formula  space group  functional  electron effective mass [m₀]
C16H9ClF3N3O2  Pc, no. 7  r2SCAN+rVV10  12.00
Bi2CaHfO6  R3, no. 146  r²SCAN  0.86
NaO12P3Sn2  R-3, no. 148  r²SCAN  0.52
La2O4SeSi  Pbcm, no. 57  r²SCAN  6.70
La3O3S  R-3, no. 148  r²SCAN  1.10
Br6HgNpSr  P312, no. 149  r2SCAN+rVV10  13.00
C12H14CdN4O7S  Cc  r2SCAN+rVV10  16.00
AlI4In  P2_1/m, no. 11  r2SCAN+rVV10  1.50